| compound | method | remark | reaction enthalpy at 298 K [kJ/mol] | Gibbs energy of reaction at 100 °C and 1 bar [kJ/mol] | Gibbs energy of reaction at 200 °C and 1 bar [kJ/mol] | Gibbs energy of reaction at 300 °C and 1 bar [kJ/mol] | Gibbs energy of reaction at 400 °C and 1 bar [kJ/mol] |
|---|---|---|---|---|---|---|---|
| gas-phase protolysis MnCp2 + PH3 → Mn(PH2)Cp + CpH | ωB97M-V//ωB97X-D3(BJ) | this method missed its lab check on transition metals' reaction enthalpies; a ground state's spin is unsure | 68.4 | 54.8 | 50.9 | 46.9 | 42.9 |